Calculated properties

formula	case	functional	remark	result
amorphous SiO2 surface with a coverage of 4.1 OH/nm²	etch step (*O)3SiF + ClF3(g) → (*O)2SiF2 + *OClF2 (ClF3 breaking the Si-O back bond), at the Si that starts bonded to F at 1.59, O at 1.60, O at 1.61 and O at 1.63 Å, whose 1.63 Å bond breaks, 1.45 nm² cell	rev-vdW-DF2//r2SCAN+rVV10	not checked against measurements; one patch of a glass that a learned potential made; one site of one small amorphous model; the reference surface relaxed to a lower form; the surface is metastable, as it has a lower form	E_ads of the reactant (negative if bound) -0.66 eV; energy change on forming the product from the separated reactants -1.24 eV
otherwise H-covered Si(001) with a (2×1) reconstruction	reaction SiHCl3(g) → SiCl3* + H* (dissociative adsorption) at the two atoms of one dimer (bare Si and bare Si), 2.36 nm² cell	rev-vdW-DF2//r2SCAN+rVV10	not checked against measurements	reactant adsorption energy (negative if bound) -0.37 eV; E(product) − E(separated reactants) -2.38 eV